Simulation summary

At the OFR2 level, Ni3Ga (Pm-3m) shows a cell volume per atom of 11.0 Å³/atom.